According to LDA, YLiS2 (space group I-42d) (remark: doubtful: it includes the strain energy of another functional's geometry) has an E_form of -1.7 eV atom⁻¹.

According to PBEsol, NiAgIn4 (space group P4/mmm) has a B_0 of 75 GPa.

At the r2SCAN+D3(BJ)-ATM level, AlNa3AsP (space group C2/m) shows a max. Γ phonon freq. (computed cell) of 394.5 cm-1 and a Na3AlAs2–Na3AlP2 mixing energy (Ibam endmembers as reference) of 1.266 meV atom⁻¹.

According to BEEF-vdW, NaRbBr2 (space group R-3m) has a Hill shear modulus of 8.11 GPa, an aggregate Young's modulus Y (VRH) of 20.62 GPa, an elastic stiffness constant C11 of 23.57 GPa, an elastic stiffness constant C12 of 10.20 GPa and an elastic stiffness constant C13 of 10.62 GPa.

According to r2SCAN+D3(BJ), In2S2BrI (space group Cm) has a calculated band gap of 2.1 eV.

At the vdW-DF-C09 level, Cu3O (space group P6_322) shows an E_form of -0.2 eV atom⁻¹.

According to PET-OMAD-S (machine-learned potential), MoTi2Si6 (space group C222) has an E_form of -0.6 eV atom⁻¹.

According to HSE06, Ga6La (space group P4/mmm) has a lowest optical phonon frequency at Γ (imaginary shown as negative) of -61.78 cm-1.